Hg4Zn3Se2Te5 (R3m) by PET-OMAD-S (machine-learned potential) -> formation energy from the elements -0.26 eV per atom
Sr$_2$CdH$_6$ (Fm$\bar{3}$m), with the lattice vectors of Ba$_2$CdH$_6$ by GW (G0W0 from r²SCAN) -> theoretical energy gap 2.82 eV
ZrTi$_2$InB (P4/mmm) by AM05 -> density of states within about 0.2 eV of the Fermi energy 0.716 states/eV per atom
Zr$_3$FeRh$_2$ (P4/mmm) by HSE03 (remark: doubtful) -> lowest Γ-point phonon frequency excluding acoustic modes (imaginary reported as negative) 37.31 cm⁻¹